Computed values

Co8InGaAl6 [Fmmm] by r2SCAN meta-GGA -> mean distance from In to its 8 nearest neighbours 2.517 Å